Simulation summary

the niobium aluminum phosphide Nb₅AlP₂ (I4/mcm, tetragonal) was studied in r2SCAN, where its high-energy cut-off of the phonon spectrum equals 52 meV.